Simulation summary

- amorphous indium gallium zinc oxide with an atomic ratio of In:Ga:Zn = 1:4:1, O atom (neighbours Ga at 1.90 Å (which has 4 O), Ga at 1.99 Å (5 O), In at 2.14 Å (6 O), In at 2.60 Å (5 O); 2.51 Å from the defect) at an O vacancy (charge 0; the missing O was bonded to 1 In and 2 Ga; nearest metals Ga at 1.3 Å, In at 1.9 Å, Ga at 2.0 Å, Zn at 3.3 Å and Ga at 3.4 Å), 1 eV line broadening, absolute energy scale set by the measured peak of ZnO: LAK with a full core hole on r²SCAN geometries (remark: not checked against measurements; a learned potential made the glass) X-ray absorption cross-section σ at O K-edge peak 1 of 4 1.31 Mb, O K-edge absorption cross section at the 2nd of 4 peaks 0.52 Mb, photoabsorption cross-section σ at the 3rd of 4 O K-edge peaks 0.54 Mb, absolute height of the 4th of 4 oxygen K-edge XAS peaks 0.62 Mb
- low-density non-crystalline InGaZnO₄ (mass density 4.75 g/cm³), O atom (neighbours Zn at 1.91 Å (which has 4 O), In at 2.07 Å (4 O), In at 2.20 Å (5 O); 2.87 Å from the defect) at an O vacancy (charge 0; the missing O was bonded to 3 In; nearest metals In at 1.8 Å, In at 1.9 Å, In at 2.3 Å, Ga at 3.2 Å and Zn at 3.6 Å), 1 eV line broadening, absolute energy scale set by the measured peak of ZnO: r²SCAN with half a core hole (remark: not checked against measurements; a learned potential made the glass) X-ray absorption cross-section σ at O K-edge peak 1 of 4 0.64 Mb, O K-edge absorption cross section at the 2nd of 4 peaks 0.89 Mb, photoabsorption cross-section σ at the 3rd of 4 O K-edge peaks 0.76 Mb, absolute height of the 4th of 4 oxygen K-edge XAS peaks 0.50 Mb
- amorphous InZnO_x (In/Zn = 2/1), O atom (neighbours Zn at 2.02 Å (which has 4 O), In at 2.06 Å (5 O), In at 2.16 Å (4 O), In at 2.24 Å (6 O)), non-defective cell, melt-quench realization 1, spectrum broadened by 1 eV, photon energies calibrated using the experimental ZnO peak: r²SCAN with half a core hole (remark: not checked against measurements; a learned potential made the glass) X-ray absorption cross-section σ at O K-edge peak 1 of 3 0.71 Mb, O K-edge absorption cross section at the 2nd of 3 peaks 1.37 Mb, photoabsorption cross-section σ at the 3rd of 3 O K-edge peaks 1.07 Mb
- amorphous InGaO_x (In/Ga = 1/5), O atom (neighbours Ga at 1.85 Å (which has 5 O), In at 2.04 Å (6 O), In at 2.24 Å (6 O)), non-defective cell, melt-quench realization 2, spectrum broadened by 1 eV, photon energies calibrated using the experimental ZnO peak: r²SCAN with a full core hole (remark: not checked against measurements; a learned potential made the glass) X-ray absorption cross-section σ at O K-edge peak 1 of 4 0.99 Mb, O K-edge absorption cross section at the 2nd of 4 peaks 0.87 Mb, photoabsorption cross-section σ at the 3rd of 4 O K-edge peaks 0.79 Mb, absolute height of the 4th of 4 oxygen K-edge XAS peaks 0.34 Mb
- amorphous indium gallium zinc oxide with an atomic ratio of In:Ga:Zn = 2:3:1, O atom (of a hydroxyl; neighbours Ga at 1.86 Å (which has 4 O), In at 2.11 Å (6 O); H at 1.023 Å; 1.02 Å from the defect) at interstitial H (charge +1; as a hydroxyl; nearest metals Ga at 2.3 Å, In at 2.6 Å, In at 2.7 Å, In at 2.9 Å and In at 2.9 Å), 1 eV line broadening, absolute energy scale set by the measured peak of ZnO: r²SCAN with a full core hole (remark: not checked against measurements; a learned potential made the glass) X-ray absorption cross-section σ at O K-edge peak 1 of 3 0.71 Mb, O K-edge absorption cross section at the 2nd of 3 peaks 0.83 Mb, photoabsorption cross-section σ at the 3rd of 3 O K-edge peaks 1.90 Mb
- amorphous Ga-Zn oxide (Ga:Zn = 1:1), O atom (neighbours Ga at 1.83 Å (which has 4 O), Ga at 1.88 Å (4 O), Ga at 1.90 Å (4 O)), defect-free, quenched sample 6, 1 eV broadening, energy scale calibrated to ZnO's measured peak: r²SCAN with half a core hole (remark: not checked against measurements; a learned potential made the glass) X-ray absorption cross-section σ at O K-edge peak 1 of 2 1.04 Mb, O K-edge absorption cross section at the 2nd of 2 peaks 1.15 Mb
- amorphous indium gallium zinc oxide with an atomic ratio of In:Ga:Zn = 3:2:1, O atom (neighbours In at 2.13 Å (which has 5 O), In at 2.29 Å (5 O), In at 2.32 Å (6 O), In at 2.33 Å (5 O); 2.4 Å from the defect) at an O vacancy (charge 0; the missing O was bonded to 3 In; nearest metals In at 1.9 Å, In at 1.9 Å, In at 2.5 Å, In at 3.0 Å and Ga at 3.4 Å), 1 eV line broadening, absolute energy scale set by the measured peak of ZnO: LAK with a full core hole on r²SCAN geometries (remark: not checked against measurements; a learned potential made the glass) X-ray absorption cross-section σ at O K-edge peak 1 of 4 1.16 Mb, O K-edge absorption cross section at the 2nd of 4 peaks 0.58 Mb, photoabsorption cross-section σ at the 3rd of 4 O K-edge peaks 0.56 Mb, absolute height of the 4th of 4 oxygen K-edge XAS peaks 0.56 Mb
- amorphous indium gallium zinc oxide with an atomic ratio of In:Ga:Zn = 1:2:1, O atom (neighbours In at 2.07 Å (which has 5 O), In at 2.09 Å (6 O), In at 2.12 Å (6 O)), non-defective cell, melt-quench realization 6, spectrum broadened by 1 eV, photon energies calibrated using the experimental ZnO peak: r²SCAN with half a core hole (remark: not checked against measurements; a learned potential made the glass) X-ray absorption cross-section σ at O K-edge peak 1 of 2 1.06 Mb, O K-edge absorption cross section at the 2nd of 2 peaks 0.88 Mb
- amorphous GaZnO_x (Ga/Zn = 2/1), O atom (neighbours Ga at 1.88 Å (which has 4 O), Ga at 1.93 Å (5 O), Zn at 1.94 Å (4 O)), non-defective cell, melt-quench realization 6, spectrum broadened by 1 eV, photon energies calibrated using the experimental ZnO peak: r²SCAN with a full core hole (remark: not checked against measurements; a learned potential made the glass) X-ray absorption cross-section σ at O K-edge peak 1 of 3 1.25 Mb, O K-edge absorption cross section at the 2nd of 3 peaks 0.70 Mb, photoabsorption cross-section σ at the 3rd of 3 O K-edge peaks 0.89 Mb
- amorphous indium gallium zinc oxide with an atomic ratio of In:Ga:Zn = 1:3:2, O atom (neighbours Ga at 1.83 Å (which has 4 O), Ga at 1.85 Å (4 O), Zn at 1.96 Å (4 O)), non-defective cell, melt-quench realization 7, spectrum broadened by 1 eV, photon energies calibrated using the experimental ZnO peak: LAK with a full core hole on r²SCAN geometries (remark: not checked against measurements; a learned potential made the glass) X-ray absorption cross-section σ at O K-edge peak 1 of 2 1.24 Mb, O K-edge absorption cross section at the 2nd of 2 peaks 0.91 Mb
- amorphous indium gallium zinc oxide with an atomic ratio of In:Ga:Zn = 1:1:2, mean spectrum of 64 random O atoms, free of defects, 1 eV spectral broadening, measured ZnO peak used as the energy calibration standard: LAK with a full core hole on r²SCAN geometries (remark: not checked against measurements; a learned potential made the glass) peak photoabsorption cross section in the single-peaked O K-edge spectrum 0.92 Mb
- amorphous In-Ga oxide (In:Ga = 3:1), O atom (neighbours Ga at 1.90 Å (which has 4 O), Ga at 1.96 Å (6 O), In at 2.08 Å (5 O)), defect-free, quenched sample 7, 1 eV broadening, energy scale calibrated to ZnO's measured peak: r²SCAN with a full core hole (remark: not checked against measurements; a learned potential made the glass) X-ray absorption cross-section σ at O K-edge peak 1 of 2 0.80 Mb, O K-edge absorption cross section at the 2nd of 2 peaks 1.31 Mb